compound & symmetry & method & remark & result \\
\hline
Ag$_4$TiTe$_4$ & I-42m & GAM & - & hole mass (harmonic mean over directions) 1.578 m_e; shear modulus (Hill average) 9.64 GPa; Young's modulus (Hill average) 25.23 GPa; elastic constant C11 31.57 GPa; elastic constant C12 16.36 GPa \\
Ca$_3$Mg & Pm-3m & DFT (LDA) & doubtful: it includes the strain energy of another functional's geometry & energy of formation -0.03 eV per atom \\